Task: estimate the transition-state theory on rev-vdW-DF2//r2SCAN+rVV10 result for the reaction HfCp(NMe2)3 → Hf(C5H5)(NMe2)2* + NMe2* (HfCp(NMe2)3 = (cyclopentadienyl)tris(dimethylamido)hafnium) at a full inhibitor layer of butyltrihydroxysilane (bound by Si(nBu)(OH)3 → SiC4H11O3* + ½ H2; 5.4 per nm²), less one molecule per cell, on bare Cu(111) (1.48 nm² cell, gas at 10 Pa) (remark: not checked against measurements; a surface atom is drawn up, over an unknown barrier; from a constrained structure, not a true saddle; the inhibitors move aside, over an unknown barrier; the reference layer relaxed to a lower form; with estimated vibrations).
Answer: log10 of the first-order rate constant for reaction of the adsorbed species, in s⁻¹, at 250 °C -29.0

Q: What does transition-state theory on r2SCAN+rVV10 give for the reaction C10H23Si* + H2 → C10H24Si + H* at a full inhibitor layer of (dimethylamino)dimethyl(octyl)silane (bound by SiMe2(nOct)(NMe2) + H* → SiC10H23* + C2H7N; 2.8 per nm²) on amorphous SiO2 with 4.1 OH per nm² (1.45 nm² cell, gas at 10 Pa) (remark: this method missed its lab check on layers' densities and losses; crowded by its periodic images; one patch of a glass that a learned potential made; the reference surface relaxed to a lower form; the slab has a lower form)?
A: The log₁₀ of the net reaction rate per surface site (s⁻¹) at 150 °C, side reactions ignored is -26.6, the log₁₀ of the net reaction rate per surface site (s⁻¹) at 250 °C, side reactions ignored is -21.1, the log₁₀ of the net reaction rate per surface site (s⁻¹) at 350 °C, side reactions ignored is -17.3 and the log₁₀ of the net reaction rate per surface site (s⁻¹) at 450 °C, side reactions ignored is -14.6.

Q: What does rev-vdW-DF2//r2SCAN+rVV10 give for the reaction Ru(tmm)(CO)3 → Ru(tmm)(CO)2* + CO* (Ru(tmm)(CO)3 = tricarbonyl(trimethylenemethane)ruthenium) at a full inhibitor layer of 1,3-diisopropylimidazol-2-ylidene (bound by IiPr → C9H15N2* + ½ H2; 1.7 per nm²) on pristine (100) surface of TiN (1.78 nm² cell) (remark: not checked against measurements; from a constrained structure, not a true saddle)?
A: The E$_{TS}$ − E(separated reactants) is 0.49 eV and the TS energy on the inhibited surface relative to that on the uninhibited surface, each at its best site is 0.79 eV.

Q: What does optB88-vdW//r2SCAN+rVV10 give for the reaction MoO2Cl2 → MoO2Cl2* (between the inhibitors) at a full inhibitor layer of butanethiol (bound by BuSH → C4H9S* + ½ H2; 6.1 per nm²), less one molecule per cell, on W (110), bare (1.48 nm² cell) (remark: not checked against measurements; the inhibitors move aside, over an unknown barrier; the reference layer relaxed to a lower form)?
A: The ΔE, separated reactants → adsorbed products is -4.09 eV.